First-principles data

Crystal  Symmetry  Case  Theory  Calculated E$_{g}$^dir [eV]
triclinic C$_{4}$H$_{10}$N$_{4}$O$_{2}$  P-1  under an applied pressure of 4 GPa  HSE06+D3  6.469